a 5-layer stack of GaSe in AbbA CaaC AbbA CaaC AbbA stacking, sites lettered from the bottom, anions in capitals | rev-vdW-DF2 (remark: not checked against measurements) | mean electrostatic potential at layer 2's atoms minus layer 1's (from the bottom) 37.5 mV | mean electrostatic potential at layer 3's atoms minus layer 2's (from the bottom) -24.8 mV | mean electrostatic potential at layer 4's atoms minus layer 3's (from the bottom) 24.8 mV | mean electrostatic potential at layer 5's atoms minus layer 4's (from the bottom) -37.5 mV
bare α-Al2O3(0001), recoil ejection of O from the surface, PKA: O with 3 O–Al bonds to the surface, depth from topmost atom: 0.14 Å, E_PKA = 14.14 eV, direction: outward normal, cell: 1.37 nm², temperature: 0 K, one trajectory | r²SCAN molecular dynamics | kinetic energy of the O along the normal (at 39.6 fs) 2.97 eV | kinetic energy of the O along the normal (at 47.93 fs) 2.29 eV | kinetic energy of the O along the normal (at 58.55 fs) 1.77 eV | kinetic energy of the O along the normal (at 69.98 fs) 1.48 eV | kinetic energy of the O along the normal (at 81.94 fs) 1.32 eV